Computed values

aqueous cleavage of the B-O bond of B(OH)2-OSi(OH)3 (a cluster model of borosilicate glass) by HF with acetic acid, associative mechanism, 3 additional explicit waters, preformed etchant complex at 1 mol/L by r2SCAN-D4/SMD//B3LYP-D4 (remark: this method missed its lab check) → Gibbs energy barrier at 25 °C (largest rise from the reactants or any minimum reached first) 31.8 kJ/mol, log10 of the Eyring rate per bond in s⁻¹ (25 °C, 1 mol/L of preassociated etchant) 7.2
hydrolytic cleavage of the Si–H bond in Si(SiH3)2F-H (a cluster representing silicon) in liquid water, microsolvated by 3 additional waters, in pure water, associative channel by r2SCAN-D4/SMD//B3LYP-D4 (remark: this method missed its lab check) → Gibbs energy barrier at 25 °C (largest rise from the reactants or any minimum reached first) 57.0 kJ/mol, log10 of the Eyring rate per bond in s⁻¹ (25 °C, in pure water) 2.8
Nb–N bond scission in NbO(OH)2-NHNbO(OH)2 (oxidized Nb nitride surface cluster) by aqueous HF in the presence of H3O⁺, 3 extra explicit H2O, [preassociated etchant] = 1 M, via initial coordination of the entering group to the metal by LC-ωPBE-D3(BJ)/SMD//B3LYP-D4 (remark: this method missed its lab check; the metal has fewer neighbors than in many solids, so may react far more easily than its film; the metal may hold too few waters; ωB97M-V's barriers on metals are below measured ones; forms with a further bridge, which can be much lower, were left out) → Gibbs energy barrier at 25 °C (largest rise from the reactants or any minimum reached first) 44.7 kJ/mol, log10 of the Eyring rate per bond in s⁻¹ (25 °C, 1 mol/L of preassociated etchant) 5.0
Si-Si bond cleavage in SiF3-SiH3 (a cluster model of silicon) by F⁻ in aqueous solution, microsolvated by 3 extra waters, 1 mol/L etchant, associative route by DLPNO-CCSD(T)/CBS//B3LYP-D4 plus ωB97M-V/SMD solvation (remark: this method missed its lab check) → Gibbs energy barrier at 25 °C (largest rise from the reactants or any minimum reached first) 82.0 kJ/mol, log10 of the Eyring rate per bond in s⁻¹ (25 °C, 1 mol/L of etchant) -1.6
Si–N bond cleavage in the silicon nitride cluster model Si(OH)3-N(SiH3)2 by HF with H3PO4 in aqueous solution, associative mechanism, 3 additional explicit waters, preformed etchant complex at 1 mol/L by ωB97M-V/C-PCM//B3LYP-D4 (remark: this method missed its lab check; ωB97M-V's Si-N barriers are far below those from measured etch rates) → Gibbs energy barrier at 25 °C (largest rise from the reactants or any minimum reached first) 62.8 kJ/mol, log10 of the Eyring rate per bond in s⁻¹ (25 °C, 1 mol/L of preassociated etchant) 1.8
aqueous cleavage of the Sn-O bond of Sn(CH3)(OH)2-OSn(OH)2CH3 (a cluster model of a tin-oxo resist) by acetic acid, alternative path (not the lowest found) with the incoming ligand adding to the metal first, 3 extra explicit waters, 1 M etchant by r2SCAN-D4/SMD//B3LYP-D4 (remark: this method missed its lab check; rough, as a constrained structure stands in for a saddle; the metal has fewer neighbors than in many solids, so may react far more easily than its film; the metal may hold too few waters; ωB97M-V's barriers on metals are below measured ones; forms with a further bridge, which can be much lower, were left out) → Gibbs energy barrier at 25 °C (largest rise from the reactants or any minimum reached first) 38.2 kJ/mol
reaction in water of the OH⁻ anion with the silicon nitride model compound SiF3-N(SiH3)2 to break the Si–N bond, 3 additional explicit water molecules, 1 M etchant, associative pathway, not the lowest path found by DLPNO-CCSD(T)/CBS//B3LYP-D4 plus ωB97M-V/SMD solvation (remark: this method missed its lab check; rough, as a constrained structure stands in for a saddle; ωB97M-V's Si-N barriers are far below those from measured etch rates) → Gibbs energy barrier at 25 °C (largest rise from the reactants or any minimum reached first) 87.5 kJ/mol
aq. HO2⁻ oxidation of Ge(OH)3-SiH3 (Ge-Si bond, cluster model for SiGe), 3 extra explicit H2O, [etchant] = 1 M, multistep oxidation, not the lowest path found by r2SCAN-D4/SMD//B3LYP-D4 (remark: this method missed its lab check; ωB97M-V's barriers for Ge and SiGe are far above those from measured etch rates) → Gibbs energy barrier at 25 °C (largest rise from the reactants or any minimum reached first) 38.3 kJ/mol
aqueous cleavage of the Si-H bond of Si(OSiH3)(SiH3)(OH)-H (a cluster model of silicon with oxygen) by F⁻, microsolvated by 3 extra waters, 1 mol/L etchant, associative route by ωB97M-V/SMD//B3LYP-D4 (remark: this method missed its lab check) → Gibbs energy barrier at 25 °C (largest rise from the reactants or any minimum reached first) 67.0 kJ/mol, log10 of the Eyring rate per bond in s⁻¹ (25 °C, 1 mol/L of etchant) 1.0, log10 of the second-order Eyring rate constant per bond in L mol⁻¹ s⁻¹ (25 °C, dilute limit) 1.0
the aqueous cleavage of the Si-Si bond of SiF-Si at a corner of a ten-atom cage cut from silicon and capped with H, as on a (111) face (a cluster model of silicon) by water, 3 further explicit waters, in pure water, associative path by ωB97M-V/C-PCM//B3LYP-D4 (remark: this method missed its lab check; a lower path may exist) → Gibbs energy barrier at 25 °C (largest rise from the reactants or any minimum reached first) 113.0 kJ/mol, log10 of the Eyring rate per bond in s⁻¹ (25 °C, in pure water) -7.0
the aqueous cleavage of the Si-Si bond of Si(SiH3)2(OH)-SiH3 (a cluster model of silicon) by F⁻, 3 further explicit waters, etchant at 1 mol/L, associative path by ωB97M-V/C-PCM//B3LYP-D4 (remark: this method missed its lab check) → Gibbs energy barrier at 25 °C (largest rise from the reactants or any minimum reached first) 59.4 kJ/mol, log10 of the Eyring rate per bond in s⁻¹ (25 °C, 1 mol/L of etchant) 2.4
the aqueous cleavage of the Si-O bond of Si(OH)F2-OSi(OH)3 (a cluster model of SiO2) by water (helped by H3PO4), 3 further explicit waters, etchant at 1 mol/L, associative path by r2SCAN-D4/SMD//B3LYP-D4 (remark: this method missed its lab check) → Gibbs energy barrier at 25 °C (largest rise from the reactants or any minimum reached first) 52.8 kJ/mol, log10 of the Eyring rate per bond in s⁻¹ (25 °C, 1 mol/L of etchant) 3.5
Si–H bond cleavage by aqueous HF in Si(OSiH3)3-H (a cluster model of the native oxide on Si), microsolvated by 3 extra waters, 1 mol/L etchant, associative route by r2SCAN-D4/SMD//B3LYP-D4 (remark: this method missed its lab check) → Gibbs energy barrier at 25 °C (largest rise from the reactants or any minimum reached first) 64.1 kJ/mol, log10 of the Eyring rate per bond in s⁻¹ (25 °C, 1 mol/L of etchant) 1.6
Ge–H bond breaking by F⁻ attack on Ge(SiH3)2F-H in water (cluster model for SiGe), microsolvated by 3 extra waters, 1 mol/L etchant, associative route by r2SCAN-D4/SMD//B3LYP-D4 (remark: this method missed its lab check; ωB97M-V's barriers for Ge and SiGe are far above those from measured etch rates) → Gibbs energy barrier at 25 °C (largest rise from the reactants or any minimum reached first) 126.4 kJ/mol, log10 of the Eyring rate per bond in s⁻¹ (25 °C, 1 mol/L of etchant) -9.4
aqueous oxidation of the Si-H bond of Si(SiH3)(PH2)(OH)-H (a cluster model of silicon with phosphorus) by HO2⁻, explicit solvation by 3 extra waters, 1 molar etchant, oxidation in more than one elementary step by PBE0-D3(BJ)/SMD//B3LYP-D4 (remark: this method missed its lab check) → Gibbs energy barrier at 25 °C (largest rise from the reactants or any minimum reached first) 46.8 kJ/mol, log10 of the Eyring rate per bond in s⁻¹ (25 °C, 1 mol/L of etchant) 4.6
wet-etch step in which HF in water breaks the Ge-Si bond of the SiGe cluster model Ge(SiH3)3-SiH3, 3 extra explicit H2O, [etchant] = 1 M, direct route, no adduct by LC-ωPBE-D3(BJ)/SMD//B3LYP-D4 (remark: this method missed its lab check; ωB97M-V's barriers for Ge and SiGe are far above those from measured etch rates) → Gibbs energy barrier at 25 °C (largest rise from the reactants or any minimum reached first) 213.2 kJ/mol, log10 of the Eyring rate per bond in s⁻¹ (25 °C, 1 mol/L of etchant) -24.6
aqueous cleavage of the Si-N bond of Si(NH2)3-NH2 (a cluster model of silicon nitride) by acetic acid, 3 additional explicit water molecules, 1 M etchant, associative pathway, not the lowest path found by PBE0-D3(BJ)/SMD//B3LYP-D4 (remark: this method missed its lab check; ωB97M-V's Si-N barriers are far below those from measured etch rates) → Gibbs energy barrier at 25 °C (largest rise from the reactants or any minimum reached first) 24.2 kJ/mol
water-induced Si–C bond rupture in a low-κ organosilicate modeled as a Si(OSiH3)(OH)2-CH3 cluster in aqueous solution, in pure water, 3 extra waters treated explicitly, direct reaction without adduct formation, not the most favorable pathway found by r2SCAN-D4/SMD//B3LYP-D4 (remark: this method missed its lab check) → Gibbs energy barrier at 25 °C (largest rise from the reactants or any minimum reached first) 181.3 kJ/mol
bond-cleaving attack of water, assisted by ethylenediamine (en), on the Si–N bond of the Si3N4 cluster model Si(OH)3-NHSiH3 in the aqueous phase, 3 additional explicit water molecules, 1 M etchant, associative pathway, not the lowest path found by LC-ωPBE-D3(BJ)/SMD//B3LYP-D4 (remark: this method missed its lab check; ωB97M-V's Si-N barriers are far below those from measured etch rates) → Gibbs energy barrier at 25 °C (largest rise from the reactants or any minimum reached first) 68.9 kJ/mol
the aqueous cleavage of the Si-N bond of Si(NHSiH3)(OSiH3)(OH)-NHSiH3 (a cluster model of silicon oxynitride) by HF, 3 further explicit waters, etchant at 1 mol/L, an alternative to the lowest path found, associative path by ωB97M-V/SMD//B3LYP-D4 (remark: this method missed its lab check; ωB97M-V's Si-N barriers are far below those from measured etch rates) → Gibbs energy barrier at 25 °C (largest rise from the reactants or any minimum reached first) 52.9 kJ/mol
the aqueous cleavage of the Si-Si bond of Si(SiH3)(SnH3)(OH)-SiH3 (a cluster model of SiGeSn) by HF2⁻, 3 further explicit waters, etchant at 1 mol/L, associative path by PBE0-D3(BJ)/SMD//B3LYP-D4 (remark: this method missed its lab check; B3LYP-D4 and ωB97M-V disagree, so the saddle may be misplaced) → Gibbs energy barrier at 25 °C (largest rise from the reactants or any minimum reached first) 96.5 kJ/mol, log10 of the Eyring rate per bond in s⁻¹ (25 °C, 1 mol/L of etchant) -4.1
Si-O bond breaking by F⁻(aq) in SiO2 modeled as a Si(OH)3-OSi(OH)3 cluster, microsolvated by 3 extra waters, 1 mol/L etchant, associative route by r2SCAN-D4/SMD//B3LYP-D4 (remark: this method missed its lab check) → Gibbs energy barrier at 25 °C (largest rise from the reactants or any minimum reached first) 57.6 kJ/mol, log10 of the Eyring rate per bond in s⁻¹ (25 °C, 1 mol/L of etchant) 2.7
scission of the Si–N bond in a corner SiF-NH moiety of the Si4(NH)6 cage, a molecular model of silicon nitride with H substituents at the remaining corners, by HF in an aqueous medium, microsolvated by 3 extra waters, 1 mol/L etchant, associative route by r2SCAN-D4/SMD//B3LYP-D4 (remark: this method missed its lab check; ωB97M-V's Si-N barriers are far below those from measured etch rates) → Gibbs energy barrier at 25 °C (largest rise from the reactants or any minimum reached first) 30.5 kJ/mol, log10 of the Eyring rate per bond in s⁻¹ (25 °C, 1 mol/L of etchant) 7.5
Ge-O bond breaking by F⁻(aq) in GeO2 modeled as a Ge(OH)3-OGe(OH)3 cluster, microsolvated by 3 extra waters, 1 mol/L etchant, associative route by LC-ωPBE-D3(BJ)/SMD//B3LYP-D4 (remark: this method missed its lab check) → Gibbs energy barrier at 25 °C (largest rise from the reactants or any minimum reached first) 62.1 kJ/mol, log10 of the Eyring rate per bond in s⁻¹ (25 °C, 1 mol/L of etchant) 1.9
the aqueous cleavage of the Si-O bond of Si(NHSiH3)(OSiH3)(OH)-OSiH3 (a cluster model of silicon oxynitride) by HF with H3O⁺, 3 further explicit waters, etchant at 1 mol/L, its parts already together, an alternative to the lowest path found, associative path by r2SCAN-D4/SMD//B3LYP-D4 (remark: this method missed its lab check) → Gibbs energy barrier at 25 °C (largest rise from the reactants or any minimum reached first) 51.6 kJ/mol
aqueous cleavage of the Ge-Ge bond of GeH3-GeH3 (a cluster model of germanium) by OH⁻, 3 extra explicit H2O, [etchant] = 1 M, direct route, no adduct by LC-ωPBE-D3(BJ)/SMD//B3LYP-D4 (remark: this method missed its lab check; ωB97M-V's barriers for Ge and SiGe are far above those from measured etch rates) → Gibbs energy barrier at 25 °C (largest rise from the reactants or any minimum reached first) 114.1 kJ/mol, log10 of the Eyring rate per bond in s⁻¹ (25 °C, 1 mol/L of etchant) -7.2
aqueous cleavage of the Ge-O bond of GeH2(GeH3)-OH (a cluster model of germanium) by F⁻, 3 additional explicit water molecules, 1 M etchant, associative pathway, not the lowest path found by ωB97M-V/SMD//B3LYP-D4 (remark: this method missed its lab check; rough, as a constrained structure stands in for a saddle) → Gibbs energy barrier at 25 °C (largest rise from the reactants or any minimum reached first) 86.2 kJ/mol
Ta-O scission by HO2⁻(aq) (no O-O scission in the anion, Ta2O5 modeled as the cluster TaO(OH)2-OTaO(OH)2), alternative path (not the lowest found) with the incoming ligand adding to the metal first, 3 extra explicit waters, 1 M etchant by ωB97M-V/SMD//B3LYP-D4 (remark: this method missed its lab check; rough, as a constrained structure stands in for a saddle; the metal has fewer neighbors than in many solids, so may react far more easily than its film; the metal may hold too few waters; ωB97M-V's barriers on metals are below measured ones; forms with a further bridge, which can be much lower, were left out) → Gibbs energy barrier at 25 °C (largest rise from the reactants or any minimum reached first) 65.4 kJ/mol
breaking of the silicon-silicon bond in Si(OH)2F-SiH3 (a molecular model of silicon) by HF under aqueous conditions, 3 additional explicit water molecules, 1 M etchant, associative pathway, not the lowest path found by DLPNO-CCSD(T)/CBS//B3LYP-D4 plus ωB97M-V/SMD solvation (remark: this method missed its lab check) → Gibbs energy barrier at 25 °C (largest rise from the reactants or any minimum reached first) 100.0 kJ/mol
Si-Ge bond breaking by F⁻(aq) in SiGe modeled as a SiH(SiH3)2-GeH3 cluster, 3 additional explicit water molecules, 1 M etchant, direct pathway without an adduct, not the lowest path found by PBE0-D3(BJ)/SMD//B3LYP-D4 (remark: this method missed its lab check; ωB97M-V's barriers for Ge and SiGe are far above those from measured etch rates) → Gibbs energy barrier at 25 °C (largest rise from the reactants or any minimum reached first) 103.9 kJ/mol
water attack facilitated by H3PO4(aq) on the SiN_x model cluster Si(NHSiH3)2(NH2)-NHSiH3 with rupture of the Si–N bond, microsolvated by 3 extra waters, 1 mol/L etchant, associative route by ωB97M-V/C-PCM//B3LYP-D4 (remark: this method missed its lab check; probably overstates the barrier, as another protonated group would leave first; another path, with a much lower barrier, may be taken instead; ωB97M-V's Si-N barriers are far below those from measured etch rates) → Gibbs energy barrier at 25 °C (largest rise from the reactants or any minimum reached first, even off the path) 50.3 kJ/mol, log10 of the Eyring rate per bond in s⁻¹ (25 °C, 1 mol/L of etchant) 4.0
the aqueous cleavage of the Si-O bond of Si(OH)3-OZr(OH)3 (a cluster model of a silicate of Zr) by OH⁻, 3 further explicit waters, etchant at 1 mol/L, associative path by r2SCAN-D4/SMD//B3LYP-D4 (remark: this method missed its lab check; the metal has fewer neighbors than in many solids, so may react far more easily than its film; the metal may hold too few waters; forms with a further bridge, which can be much lower, were left out) → Gibbs energy barrier at 25 °C (largest rise from the reactants or any minimum reached first) 80.0 kJ/mol, log10 of the Eyring rate per bond in s⁻¹ (25 °C, 1 mol/L of etchant) -1.2